Compound  Symmetry  Case  Theory  Remark  Result
Sc3Sb2S  Immm  -  HSE06  -  formation energy from the elements -1.38 eV atom⁻¹
NbVO5  Ama2  +3.6% biaxial strain in the (001) plane  DD-PBE0  -  calculated minimum direct band gap 4.488 eV
W8Hg  I4/mmm  -  PBEsol  without LO-TO splitting  highest optical phonon frequency at Γ 210 cm-1
tetragonal magnesium cadmium mercury selenide (MgCdHg2Se4)  I-42m, tetragonal  -  GW (G0W0@r²SCAN)  -  calculated band-gap energy 1.10 eV